First-principles data

Al4Ga2As5Sb [Cm, no. 8], point defect Si_{As} (site 2 of 5), substitution level 1/15 | DFT-r2SCAN | substitutional energy 2.0 eV
anti-ReO3 copper nitride, point defect Ge_{N}, substitution level 1/8 | DFT-r2SCAN (remark: doubtful: two programs disagree under PBEsol) | substitutional energy 1.5 eV